Computed values

* CdMgS2 [P3m1]: rSCAN (remark: doubtful: it includes the strain energy of another functional's geometry) formation energy -1.24 eV/atom